| crystal | system | method | remark | log10 of the binding constant at 25 °C |
|---|---|---|---|---|
| ligand substitution [Fe(CN)(H₂O)₅]²⁺ + CN⁻ ⇄ [Fe(CN)₂(H₂O)₄]⁺ + H₂O in aqueous medium | ligand, in any protonation state: cyanide | r²SCAN-D4/SMD//B3LYP-D4 with 12 explicit outer waters | the same calculation in ωB97M-V/SMD missed its lab check; the method's mean absolute error on like measurements is 2.9 log units; a structure keeps a stray imaginary mode | 9.3 |
| the aqueous equilibrium [Fe(H2O)6]³⁺ + C8H4O4²⁻ ⇌ [Fe(C8H4O4)(H2O)4]⁺ + 2 H2O | ligand, in any protonation state: phthalate | ωB97M-V/C-PCM//B3LYP-D4 with no outer waters | the same calculation in ωB97M-V/SMD missed its lab check | 38.5 |
| Br⁻ coordination to the [Ag(H₂O)₅]⁺ cation in water, giving neutral [AgBr(H₂O)₂] with loss of 3 H₂O | - | ωB97M-V/C-PCM//B3LYP-D4 with no outer waters | the same calculation in ωB97M-V/SMD missed its lab check; a structure keeps a stray imaginary mode | 9.0 |
| reaction of [Mo(H₂O)₆]³⁺ with C₂H₃O₂⁻ in water to give [Mo(C₂H₃O₂)(H₂O)₅]²⁺ and H₂O | ligand, in any protonation state: acetate | r²SCAN-D4/SMD//B3LYP-D4 with no outer waters | the same calculation in ωB97M-V/SMD missed its lab check; the method's mean absolute error on like measurements is 10.1 log units | 15.2 |